Simulation summary

1. Sc3Pd7Si4 [C2/m]: r2SCAN modulus of elasticity in shear 58.5 GPa, elastic modulus (E) 156 GPa, Poisson ratio 0.33, density 7.44 g/cm^3, bulk modulus 153 GPa, universal anisotropy index A^U 0.32